DFT results

Q: What does DFT-r2SCAN give for Mg2HgCdS4(110) surface (Pmn21, No. 31)?
A: The surface energy is 0.45 J/m2.

Task: estimate the DFT-r2SCAN result for InAlO3(11-20) surface (R3m, No. 160).
Answer: surface energy 1.45 J/m2

Task: estimate the DFT-r2SCAN result for Nb3W(118) surface (Cmme, No. 67).
Answer: surface energy 2.51 J/m2

Task: estimate the DFT-r2SCAN result for MoO3(010) surface (Pbcn, No. 60).
Answer: surface energy 0.29 J/m2

Q: What does DFT-r2SCAN give for UCo(100) surface (I213, No. 199) (nonmagnetic calculation)?
A: The surface energy is 2.41 J/m2.

Task: estimate the DFT-r2SCAN result for Pd4H3(110) surface (Cmmm, No. 65).
Answer: surface energy 0.73 J/m2

Q: What does DFT-r2SCAN give for MnCo6As4(20-21) surface (P-6m2, No. 187)?
A: The surface energy is 1.22 J/m2.

Q: What does DFT-r2SCAN give for YAlB4(001) surface (Cmmm, No. 65)?
A: The surface energy is 1.96 J/m2.

Q: What does DFT-r2SCAN give for MnFe8Rh3(100) surface (Pmmm, No. 47)?
A: The surface energy is 2.29 J/m2.

Task: estimate the DFT-r2SCAN result for the (0001) surface of PbNb2O6 (P-31c).
Answer: surface energy 0.29 J/m2

Task: estimate the DFT-r2SCAN result for TlBa2PbTi2Nb2O12(111) surface (P-4m2, No. 115).
Answer: surface energy 0.99 J/m2

Task: estimate the DFT-r2SCAN result for MgB2C(110) surface (Amm2, No. 38).
Answer: surface energy 1.64 J/m2

Task: estimate the DFT-r2SCAN result for α-MoB(001) surface.
Answer: surface energy 2.90 J/m2

Task: estimate the DFT-r2SCAN result for ScAu3(112) surface (I4/mmm, No. 139).
Answer: surface energy 0.98 J/m2

Task: estimate the r²SCAN+rVV10 result for NbSbF10(111) surface (P-1, No. 2).
Answer: surface energy 0.14 J/m2

Task: estimate the DFT-r2SCAN result for RbIrTaO6(110) surface (Imm2, No. 44) (remark: may be polar).
Answer: surface energy 0.87 J/m2